Calculations on Ta2PtPd [Cmmm] with r2SCAN yield a mean atomic volume of 16.1 Å^3/atom.
Calculations on V5Pt [Cmmm] (on the lattice of V5Ni) with SevenNet-0 (machine-learned potential) (remark: without LO-TO splitting) yield a top zone-centre optical mode of 267 cm^-1.